half-Heusler MgNiBi (space group F-43m, cubic), (1 0 0) slab, terminated by Ni over MgBi and, on the other side, terminated by MgBi over Ni / r²SCAN / surface energy averaged over both terminations 1.09 J/m2 / mean direction-averaged surface stress (tensile positive) 0.2 N/m
La4RuAu3 (space group Pm), (100) surface, ending in half a plane of LaAu over La and, on the other side, ending in half a plane of LaAu over Au / r²SCAN / surface energy averaged over both terminations 0.92 J/m2 / mean direction-averaged surface stress (tensile positive) 0.9 N/m
NaTb(SO₄)₂·H₂O (space group P3₁21, trigonal), (10-10) slab, terminated by a half layer of H over a half layer of H, O (out of OH) and O and, on the other side, terminated by O over 3 O, H (out of OH), a half layer of H, S, NaTbO, S, a half layer of H and OH / r²SCAN / surface energy averaged over both terminations 0.35 J/m2 / E − E_VBM of occupied surface states 0.53 eV / E_CBM − ESS (lowest unoccupied surface state) 0.39 eV / mean direction-averaged surface stress (tensile positive) 0.4 N/m
Cu₂B₂SeS₃ (space group C2, monoclinic), (1 1 -1) slab, terminated by S over Cu and, on the other side, terminated by Se over CuB / r²SCAN / surface energy averaged over both terminations 0.35 J/m2 / E_CBM − ESS (lowest unoccupied surface state) 0.47 eV / mean direction-averaged surface stress (tensile positive) 1.5 N/m
Ni2RhS4 (space group Imma), (001) surface, ending in Ni2S4 over Ni and, on the other side, ending in Ni over 2 S / r²SCAN / surface energy averaged over both terminations 0.69 J/m2 / mean direction-averaged surface stress (tensile positive) 0.4 N/m
Zr₆InSn (space group P-6m2, hexagonal), (10-10) slab, terminated by ZrSn over 2 Zr and, on the other side, terminated by ZrIn over 2 Zr / r²SCAN / surface energy averaged over both terminations 1.60 J/m2 / mean direction-averaged surface stress (tensile positive) 2.3 N/m
Cr₄AlB₆ MAB phase, (0 0 1) slab, terminated by AlB₆ over 4 Cr and, on the other side, terminated by 4 Cr over AlB₆ / r²SCAN / surface energy averaged over both terminations 3.11 J/m2 / mean direction-averaged surface stress (tensile positive) 0.8 N/m
Mn₃As₂ (space group C2/m, monoclinic), (2 0 -1) slab, terminated by Mn over MnAs and, on the other side, terminated by MnAs over As / r²SCAN / surface energy averaged over both terminations 0.88 J/m2 / mean direction-averaged surface stress (tensile positive) 0.1 N/m
Ag₂GaBS₄ (space group I-4, tetragonal), (1 1 0) slab, terminated by S over AgGa and, on the other side, terminated by S over AgB / r²SCAN / surface energy averaged over both terminations 0.38 J/m2 / mean direction-averaged surface stress (tensile positive) 0.8 N/m
SrMgZnGe₂ (space group I-4m2, tetragonal), (1 0 1) slab, terminated by a half layer of Sr over Mg and, on the other side, terminated by a half layer of Sr over Zn / r²SCAN / surface energy averaged over both terminations 0.84 J/m2 / mean direction-averaged surface stress (tensile positive) 0.5 N/m
La₂Bi (space group I4/mmm, tetragonal), (1 0 1) slab, terminated by Bi over La and, on the other side, terminated by La over La and La / r2SCAN+rVV10 / surface energy averaged over both terminations 1.01 J/m2 / mean direction-averaged surface stress (tensile positive) 1.2 N/m
Cu₃O₂ (space group R-3m, rhombohedral), (01-12) slab, terminated by O over 2 Cu and, on the other side, terminated by Cu over O / r²SCAN / surface energy averaged over both terminations 0.49 J/m2 / mean direction-averaged surface stress (tensile positive) -0.5 N/m
SrMgSi₂ (space group Pnma, orthorhombic), (0 0 1) slab, terminated by Mg over Si / r²SCAN / surface energy averaged over both terminations 0.78 J/m2 / mean direction-averaged surface stress (tensile positive) 1.0 N/m
cubic Laves phase LaRu₂, (1 1 1) slab, terminated by Ru over La and, on the other side, terminated by La over 3 Ru / r²SCAN / surface energy averaged over both terminations 1.35 J/m2 / mean direction-averaged surface stress (tensile positive) 3.3 N/m
TiBi2 (space group Fddd), (001) surface, ending in 2 Bi over Bi and, on the other side, ending in Bi over 2 Ti / r²SCAN / surface energy averaged over both terminations 0.67 J/m2 / mean direction-averaged surface stress (tensile positive) 2.3 N/m
GaTi₃N₂ (space group P6₃/mmc, hexagonal), (10-11) slab, terminated by Ga (out of GaN) over Ti, Ti, N (out of GaN), Ti, N, GaN and Ti and, on the other side, terminated by Ti over N, Ga (out of GaN), Ti, Ti, Ti, N (out of GaN) and N / r²SCAN / surface energy averaged over both terminations 1.89 J/m2 / mean direction-averaged surface stress (tensile positive) 2.5 N/m
Zn₂MoO₄(TeO₃) (space group P2₁, monoclinic), (0 0 1) slab, terminated by ZnO over O and, on the other side, terminated by Te over O / r²SCAN / surface energy averaged over both terminations 0.60 J/m2 / E − E_VBM of occupied surface states 0.29 eV / E_CBM − ESS (lowest unoccupied surface state) 0.31 eV / mean direction-averaged surface stress (tensile positive) -0.7 N/m
AgAu₃Zn₂ (space group Cmmm, orthorhombic), (0 1 0) slab, terminated by Zn over Au and, on the other side, terminated by AgAu over Zn / r²SCAN / surface energy averaged over both terminations 0.93 J/m2 / mean direction-averaged surface stress (tensile positive) 2.4 N/m
MgIr₂O₆ (space group P4₂/mnm, tetragonal), (0 0 1) slab, terminated by IrO₂ over IrO₂ and, on the other side, terminated by MgO₂ over IrO₂ / r²SCAN / surface energy averaged over both terminations 2.15 J/m2 / mean direction-averaged surface stress (tensile positive) -1.2 N/m
Ag₂CuPS₄ (space group I-4, tetragonal), (0 0 1) slab, terminated by Ag (out of AgCu) over 2 S and, on the other side, terminated by Cu (out of AgCu) over 2 S / r²SCAN / surface energy averaged over both terminations 0.32 J/m2 / mean direction-averaged surface stress (tensile positive) 0.1 N/m
La₄As₃O₄ (space group Amm2, orthorhombic), (1 0 0) slab, terminated by LaO over As and, on the other side, terminated by As over LaO / r²SCAN / surface energy averaged over both terminations 0.78 J/m2 / mean direction-averaged surface stress (tensile positive) 0.5 N/m
SrPd₃Al₂ (space group P6/mmm, hexagonal), (10-11) slab, terminated by a half layer of Al over Pd and, on the other side, terminated by a half layer of Al over SrPd₂ / r²SCAN / surface energy averaged over both terminations 1.39 J/m2 / mean direction-averaged surface stress (tensile positive) 0.6 N/m
BaC8 (space group Fddd), (001) surface, ending in half a plane of Ba over 8 C / r²SCAN / surface energy averaged over both terminations 0.51 J/m2 / mean direction-averaged surface stress (tensile positive) 1.0 N/m
Pd4Si (space group Cmmm), (001) surface, ending in 2 Pd over Pd2Si and, on the other side, ending in Pd2Si over 2 Pd / r²SCAN / surface energy averaged over both terminations 1.57 J/m2 / mean direction-averaged surface stress (tensile positive) 2.1 N/m